Computed values

Calculations on Ti on Hf's site in HfO2 (Pca21) (charge -1, spin 1/2, about C1 symmetry, nucleus: Hf with 7 O at 2.05 to 2.29 Å, 3.37 Å from the atom with the most spin) with PBEsol on HSE06 geometries (remark: the electron may be partly the host's own) yield a net spin on the atom (in its Voronoi cell) of 0.006 electrons. Calculations on a Zr atom (bonded to 4 N, and to F of the surface) of intact adsorbed Zr(NMe2)4 on fluorine-terminated (101) surface of α-cristobalite SiO2 with 4.9 F atoms/nm² (adsorbed at an areal density of 0.61/nm²) with r²SCAN+rVV10 (remark: at best metastable, as a reacted form is lower) yield a shortest bond length Zr-N of 2.03 Å, a longest bond length Zr-N of 2.33 Å, a bond length Zr-F (to the surface) of 2.28 Å and a height above the adsorbate-free surface's top heavy atom of 1.7 Å.